With DFT (r2SCAN), we obtain for WMoRh (No. 107) a real part of the relative permittivity at 633 nm of -1.1 and an imaginary part of the dielectric constant at a wavelength of 633 nm of 36.